Computed values

Formula & Case & Method & Remark & Result \\
\hline
dissociative ionization of gaseous Ni(NH3) by electron impact yielding Ni⁺ + NH3 + 2 e⁻ & - & ωB97M-V//ωB97X-D3(BJ) & not checked against measurements; a ground state's spin is unsure; spin-contaminated & reaction threshold energy from thermochemistry at 0 K 8.21 eV \\
Mo(N(CH3)2)4 adsorbed on Mo(110) precovered with 9.1 NH per nm² & 1.75 nm² cell & rev-vdW-DF2 & this method missed its lab check on clean surfaces; the layer rearranges into a higher form than its reference, and a lower one may exist; an adsorbed state may be short-lived & adsorption energy relative to that on the clean surface (positive = destabilized) 2.74 eV \\
antipolar orthorhombic (Pbca) ZrO2 with Y on 12.5% of the cation sites and compensating vacancies on 3.12% of the O sites, with the dopants clustered on neighbouring sites & stress-free, Zr28Y4O62 cell & HSE06 on r²SCAN+rVV10 geometries & not checked against measurements; the polar phase is strongly distorted & top of the occupied states relative to that of the polar Pca2_1 phase, anion-aligned 0.01 eV; conduction-band offset relative to the polar Pca21 phase (anion-aligned) -0.04 eV \\
OH-terminated α-cristobalite SiO2(101), 4.9 single SiOH/nm² & reaction O-SiH2(NEt2)* + H2O → O-SiH2(OH)* + HNEt2 (co-reactant's ligand exchange; following O-H* + SiH2(NEt2)2 → O-SiH2(NEt2)* + HNEt2; the grafted Si is bonded to one O of the surface), 1.63 nm² cell & ωB97M-V//r²SCAN+rVV10 with a CCSD(T) cluster correction & r2SCAN+rVV10 missed its lab check on barriers; the saddle covers only part of the step & E_a from the adsorbed state 0.66 eV; E_TS relative to separated reactants 0.02 eV; reverse reaction barrier relative to the adsorbed product state 1.11 eV; overall reaction barrier, maximum energy rise from any state to a subsequent state, including product desorption 0.85 eV \\
aqueous-phase [VCl(H2O)5]+ & octahedral, quartet & ωB97M-V/SMD//B3LYP-D4 with no outer waters & - & vanadium–chlorine Wiberg bond order (WBO) 0.39; minimum vanadium–water Wiberg bond index 0.23; maximum V–OH₂ Wiberg bond index 0.24 \\
cubic gallium monophosphide & C_Ga center, charge +1, no free-carrier scattering, 1e20 defects/cm³ & r²SCAN + T-matrix and Boltzmann transport & this method missed its lab check on dopants that give free carriers; the defect's scattering is probably a little low & drop in κ_lat at T = 300 K 44 %; defect contribution to the thermal resistivity at 300 K 7.5 m K/kW \\
ZB gallium monoarsenide & Mn_Ga center, net spin 4 μB at charge 0 and 5 μB at charge -1 & HISS & depends on the cell's size; such values missed their lab check & Franck–Condon shift d_FC in charge state 0, from the geometry of charge state -1 0.04 eV; Huang–Rhys factor in charge state 0, starting from the geometry of charge state -1 2.3; ħΩ (charge 0, 0/-1 configuration coordinate) 15 meV; Franck–Condon shift d_FC in charge state -1, from the geometry of charge state 0 0.05 eV; Huang–Rhys factor in charge state -1, starting from the geometry of charge state 0 2.7; ħΩ (charge -1, 0/-1 configuration coordinate) 18 meV \\
CHCHCHCHCHO* → CCHCHCHCHO* + H* on Ni(111) & - & RPBE//rev-vdW-DF2 & not checked against measurements & ΔE_r (each adsorbed species calculated separately) 0.02 eV \\
surface reaction SiHCH2CHCH2(a) → CH2CHCH2(a) + SiH(a) on Si-terminated MnP-structured RhSi(011) (axes b < a < c) & - & optB88-vdW//rev-vdW-DF2 & the same calculation in rev-vdW-DF2 missed its lab check & forward barrier E_a,fwd, referenced to the adsorbed reactant 0.46 eV \\
the gas-phase dissociative electron attachment e⁻ + FeOCl2 → FeCl2 + O⁻ & - & r²SCAN-D4//ωB97X-D3(BJ) & not checked against measurements & reaction threshold energy from thermochemistry at 0 K 1.76 eV \\
amorphous indium gallium zinc oxide with an atomic ratio of In:Ga:Zn = 5:1:6 & In atom (bonded to 6 O; to 5 O without the defect; 2.94 Å from the defect) at an O vacancy holding one H (charge +1; as H on metal; the missing O was bonded to 3 In; nearest metals In at 2.1 Å, In at 2.3 Å, In at 2.6 Å, In at 2.9 Å and In at 3.3 Å) & DFT (r2SCAN) & not checked against measurements; a learned potential made the glass; without the cell's charged background, about 0.2 eV higher per unit of positive charge; with the core hole its sign may differ & ΔE_B(In 1s, initial state) with respect to the pristine-film In average 0.32 eV; In 1s BE shift (initial state only, same atom, defective minus pristine) 0.13 eV \\
InGaZnO4 (amorphous) & In atom (bonded to 5 O at 2.11 to 2.21 Å), defect-free, quenched sample 2 & r²SCAN with semicore states & such values missed their lab check, which had only other elements; a learned potential made the glass & quadrupole coupling constant C_Q of ¹¹⁵In 298 MHz \\
β-Si3N4(0001) with 6.0 F and 6.0 NH per nm² & recoil ejection of NH from the surface, kick along the outward normal to the group NH as a whole, which has 2 N-Si bonds to the surface and whose N lies 1.32 Å below the highest atom, 1.50 nm² cell at 0 K & RPBE on r²SCAN geometries & not checked against measurements & frozen-geometry removal energy E_rem of neutral NH 6.87 eV \\
c-C(CH2)CHCHCHCH/Ru(0001) & - & RPBE//rev-vdW-DF2 & the same calculation in rev-vdW-DF2 missed its lab check on binding energies & adsorption free energy in the harmonic approximation at 200 °C and 10 Pa -0.66 eV; adsorption free energy in the harmonic approximation at 300 °C and 10 Pa -0.38 eV; adsorption free energy in the harmonic approximation at 400 °C and 10 Pa -0.09 eV \\
amorphous In-Ga oxide (In:Ga = 3:1) & In atom (bonded to 5 O; 3.92 Å from the defect) at an O vacancy holding two H (charge 0; as two H on metals; the missing O was bonded to 2 In and 2 Ga; nearest metals Ga at 2.1 Å, In at 2.1 Å, Ga at 2.2 Å, In at 2.5 Å and Ga at 3.3 Å) & DFT (r2SCAN) & not checked against measurements; a learned potential made the glass; with the core hole its sign may differ & ΔE_B(In 1s, initial state) with respect to the pristine-film In average 0.15 eV; In 1s BE shift (initial state only, same atom, defective minus pristine) -0.05 eV \\
amorphous phase of Si2N2O & one Kr atom, at one cell's bottleneck, in a ring of 5 Si, 4 N and 1 O atoms, centred 2.04 Å from the nearest atom of the undisturbed glass, closest contact Kr to Si 2.46 Å & PBE0-D3(BJ) on r²SCAN+rVV10 geometries & not checked against measurements; a learned potential made the glass & permeation energy barrier ΔE_perm (top of the easiest pathway through the glass, with the free gas as zero) 6.35 eV; E_TS − E_min for diffusion (TS: highest point of the easiest path through the glass, min: lowest-energy site) 5.44 eV \\